Calculated properties

Within DFT (r2SCAN), Si on Al's site next to a vacancy of N in wurtzite AlN (P63mc) (net spin 1 μB at charge +3 and 0 μB at charge +2, in a metastable form at charge +3) (remark: one charge is never the lowest (negative U); the pair isn't bound at some charges; one charge would lose its carrier to a band; such values missed their lab check) is found to have an effective phonon energy (charge +3, along the +3/+2 configuration coordinate) of 31 meV, a relaxation energy (charge +2, from the geometry of charge +3) of 1.15 eV, a Huang Rhys factor (charge +2, from the geometry of charge +3) of 28, an effective phonon energy (charge +2, along the +3/+2 configuration coordinate) of 36 meV and an emission width at 0 K (electron capture at charge +3) of 0.53 eV.
the reaction Al(CH3CH(CH2)CH3)3I* → Al(CH3CH(CH2)CH3)2I* + CH3CH(CH2)CH3* on Al/Cu-terminated η2-CuAl(001) (axes b < c < a) was studied in RPBE//rev-vdW-DF2 (remark: this method puts whole depositions too far uphill), where its reaction energy (each species adsorbed separately) equals -0.60 eV.